We ran rVV10 on GeBi2S2Te2 in R3m and found that its bulk modulus K is 36 GPa.